Calculated properties

C$_9$H$_9$N$_3$O$_5$ (P-1, #2) by r2SCAN+rVV10 -> average atomic basin volume of carbon from Bader analysis 9.0 Å3, average atomic basin volume of hydrogen from Bader analysis 5.8 Å3, average atomic basin volume of oxygen from Bader analysis 16.3 Å3, average atomic basin volume of nitrogen from Bader analysis 8.9 Å3
C$_{16}$H$_{14}$Ag$_4$I$_5$N (Pc, #7) by r2SCAN+rVV10 -> b-axis hole mass m$_h$,b 0.88 m₀, hole mass parallel to the c-axis 24 m₀
Ni$_8$ZnP$_2$ (P-1, #2) by r2SCAN -> real permittivity ε′ at 633 nm -4.5, ε$_2$ at 633 nm 17
Sn$_4$AsTe$_7$ (P-3m1, #164) by r2SCAN+rVV10 -> reflection dip wavelength λ$_{dip}$ 510 nm, dip reflectivity R$_{dip}$ 56 %
W2CoRh (I4/mmm) by r2SCAN -> computed E$_{gap}$ 0.00 eV
PtRhO$_4$ (I4$_1$md, #109) by r2SCAN -> shortest Rh–O bond length 1.96 Å, shortest Pt–O bond length 1.97 Å
Sr2(BO3)Br (P-3m1) by r2SCAN -> K$_0$ 54 GPa
Tl$_2$Pd$_3$(P$_2$O$_7$)$_2$ (Imma, #74) by r2SCAN -> atomic volume 15.4 Å³/atom
Sc$_3$MnSi$_3$ (C2/m, #12) by r2SCAN -> K$_0$ 102 GPa
Cs$_2$HgSn$_3$Br$_8$ (R3m, #160) by r2SCAN+rVV10 -> number of electrons in occupied 5p states per Cs atom 6.0, band center ε_5p − E$_{VBM}$ of occupied Cs states -7.98 eV, number of electrons in occupied 5d states per Hg atom 10, band center ε_5d − E$_{VBM}$ of occupied Hg states -4.51 eV, number of electrons in occupied 5s states per Sn atom 2.0, band center ε_5s − E$_{VBM}$ of occupied Sn states -4.91 eV
Sr$_2$CuSbP (Cmc2$_1$, #36) by r2SCAN+rVV10 -> atomic volume 27.2 Å³/atom
Sc2RhAu (P4/mmm) by r2SCAN -> interband part of Im ε(ω) at a photon energy of 3 eV 6.3, interband part of Im ε(ω) at a photon energy of 5 eV 10
CsPbBiI$_6$ (P312, #149) by r2SCAN+rVV10 -> convex hull distance ΔE$_{hull}$ 57 meV per atom, atomization energy per atom 2.52 eV per atom, calculated density 4.78 g cm⁻³, SOC-corrected formation energy -0.768 eV per atom
LiAlSnO$_4$ (Imma, #74) by r2SCAN -> shortest Al–O bond length 1.94 Å, shortest Li–O bond length 1.94 Å, shortest Sn–O bond length 2.05 Å
K$_3$BaCu$_7$S$_6$ (C2/m, #12) by r2SCAN -> electric field gradient V$_{zz}$ at Ba -1.14 ×10²¹ V/m², barium electric field gradient (EFG) asymmetry parameter 0.50, size of the Ba NMR quadrupolar coupling C$_Q$ 6.50 MHz, highest ν$_{NQR}$(Ba) 3.38 MHz
Sr$_6$PN$_2$I$_3$ (C2/m, #12) by r2SCAN+rVV10 shifted to the HSE06 gap -> zero-frequency electronic refractive index 2.26, clamped-ion dielectric permittivity ε(∞) 5.09, real part of the complex refractive index at 589 nm 2.42, double refraction at long wavelengths 0.032, refractive-index anisotropy at 589 nm 0.025, optical absorption edge at 1 μm⁻¹ (direct transitions only) 2.74 eV
CaLaIrGe$_2$ (C2/m, #12), Ir-193 Moessbauer spectrometry by r2SCAN -> isomer shift (IS) at the Ir site relative to Ir metal 0.73 mm/s
NH$_4$NiMoSe$_4$ (P1, #1) by r2SCAN+rVV10 -> mean-field ordering temperature 73 K, Weiss constant θ -31 K, magnon energy bandwidth 48 meV, largest spin-wave velocity 26 km/s
Zr$_7$Te (Fm-3m, #225) by r2SCAN -> reflectivity for light of wavelength 450 nm 57 %, reflectivity for light of wavelength 550 nm 54 %, reflectivity for light of wavelength 633 nm 57 %, reflectivity for light of wavelength 650 nm 58 %
ZrGe$_2$ (Fddd, #70) by r2SCAN -> C$_{11}$ 238 GPa, C$_{12}$ 31.2 GPa, C$_{13}$ 83.0 GPa, C$_{22}$ 230 GPa, C$_{23}$ 37.6 GPa, C$_{33}$ 316 GPa
Pd7CuP2 (I4/mmm) by r2SCAN -> average atomic basin volume of palladium from Bader analysis 15.8 Å3, average atomic basin volume of copper from Bader analysis 11.8 Å3, average atomic basin volume of phosphorus from Bader analysis 12.5 Å3
Zr$_3$Te (P4$_2$/n, #86) by r2SCAN -> formation energy from the elements -0.56 eV per atom
Y$_5$Ta$_2$O$_{12}$ (C2/m, #12) by r2SCAN -> interband part of Im ε(ω) at a photon energy of 0.5 eV 0.00, interband part of Im ε(ω) at a photon energy of 0.75 eV 0.00, interband part of Im ε(ω) at a photon energy of 1 eV 0.00, interband part of Im ε(ω) at a photon energy of 1.25 eV 0.01, interband part of Im ε(ω) at a photon energy of 1.5 eV 0.02, interband part of Im ε(ω) at a photon energy of 2 eV 0.00
CsLiPaS$_3$ (Cmcm, #63) by r2SCAN+rVV10 shifted to the HSE06 gap -> computed blueshift of the absorption onset from the bandgap 0.02 eV, optical absorption edge at 10 μm⁻¹ (direct transitions only) 4.90 eV, coefficient of direct absorption for 589 nm light 0.00 per μm, limiting efficiency of a 0.5-micrometre-thick solar cell based on the direct absorption spectrum 12.6 %